Simulation summary

| Compound | Symmetry | Case | Functional | Remark | ΔE_sub [eV] |
|---|---|---|---|---|---|
| Mo5Ge3C | P63/mcm | Re substituting for Mo (8-fold site), 1 in 20 | PBEsol | - | 0.71 |
| trigonal W3MoSe3Te5 | P3m1 | scandium substituting for tungsten (next to 6 Se), sublattice concentration 1/9 | SOGGA11 | doubtful: it includes the strain energy of another functional's geometry | -1.33 |
| trigonal Mg3IrGa3Ge2 | P31m | aluminum substituting for germanium, sublattice concentration 1/6 | MACE-MPA-0 (machine-learned potential) | - | 0.47 |
| rhombohedral In3GaP4 | R3m | selenium substituting for phosphorus (site 4 of 8), sublattice concentration 1/24 | LDA | doubtful: it includes the strain energy of another functional's geometry | 0.19 |